{"formula": "hydrogen loss from adsorbed SiH3N(CH3)2 (SiH3N(CH3)2* → SiH2N(CH3)2* + H*) on the Si-terminated C54-TiSi2(111) slab carrying 8.8 preadsorbed CH3/nm²", "case": "surface cell area 1.36 nm²", "xc": "rev-vdW-DF2", "remark": "the barrier may be far too high, as the path may not begin at the reactant's lowest pose; the surface itself rearranges; the layer rearranges into a higher form than its reference, and a lower one may exist; may include a further rebuilding of the surface", "Si-H distance in the transition state (breaking bond) [Å]": 2.04, "magnitude of the transition state's imaginary frequency (rigid slab) [cm-1]": 410, "net Bader charge on the adsorbate in the transition state [e]": -0.46, "zero-point correction to the forward barrier [eV]": -0.04}